bare Rh(111) surface, surface Rh atom (bonded to 9 Rh, and to N of the adsorbate; 0.1 Å above the adsorbate-free surface's top heavy atom; one of 3 alike) beside intact adsorbed NH, at a coverage of 1.01/nm²; r2SCAN ΔSCF on r2SCAN+rVV10 geometries; core-level Rh 3d5/2 binding energy (from the Fermi level, calibrated to one measured line): 307.14 eV; core-level Rh 3d5/2 binding-energy shift (relative to the substrate's own line): -0.08 eV; initial-state part of the Rh 3d5/2 shift (relative to the substrate's own line): -0.22 eV; final-state (screening) part of the Rh 3d5/2 shift (relative to the substrate's own line): 0.14 eV